Computed values

When gaseous Ge(dmae)2⁺ (doublet, cation of: bis(2-dimethylaminoethoxo)germanium) is calculated with ωB97X-D3(BJ), the Ge–O interatomic distance (central atom to ligand) is 1.790 Å, the Ge–N interatomic distance (central atom to ligand) is 2.118 Å, the angle between two Ge–N bonds is 177 deg, the θ_min(N–Ge–O) is 87 deg, the largest ∠N–Ge–O is 92 deg and the angle between two Ge–O bonds is 110 deg.
When the intermediate in the aqueous cleavage of the Ge-O bond of Ge(OH)3-OH by HF with H3O⁺ (3 further explicit waters, etchant at 1 mol/L, its parts already together, associative path; at this point: adduct) is calculated with B3LYP-D4/C-PCM, the Ge–O(leaving group) distance is 1.989 Å, the interatomic distance between Ge and F in the new bond is 1.842 Å and the bond angle between the newly attached and departing groups is 180 deg.
We ran B3LYP-D4/C-PCM on the second transition state in the aqueous cleavage of the Ge-O bond of GeF3-OSi(OH)3 (a cluster model of a silicate of Ge) by HF with H3O⁺ (3 further explicit waters, etchant at 1 mol/L, its parts already together, associative path; at this point: Ge-O forms) and found that its Ge–O(leaving group) distance is 1.781 Å, its imag. freq. (abs. value) is 60 cm-1, its length of the partially formed Ge-O bond is 3.063 Å and its ∠(incoming group···central atom–leaving group) is 75 deg.
When the first transition state in the aqueous cleavage of the Ge-O bond of Ge(OH)3-OSiH3 (a cluster model of SiGe's oxide) by F⁻ (6 further explicit waters, etchant at 1 mol/L, associative path; at this point: Ge-F forms) is calculated with B3LYP-D4/C-PCM, the Ge–O(leaving group) distance is 1.811 Å, the imag. freq. (abs. value) is 126 cm-1, the length of the partially formed Ge-F bond is 2.492 Å and the ∠(incoming group···central atom–leaving group) is 172 deg.